## Sn2NbBa3O9 (P-3m1)
HSE06 results
remark: doubtful: it includes the strain energy of another functional's geometry
ΔH_mix relative to BaSnO3 (Pm-3m) and BaNbO3 (Pm-3m): 46.90 meV atom⁻¹